MgNb₄Pt₅ (P4/mmm, tetragonal) by DFT-r2SCAN → principal EFG component V_zz at the Mg site 0.01 ×10²¹ V/m²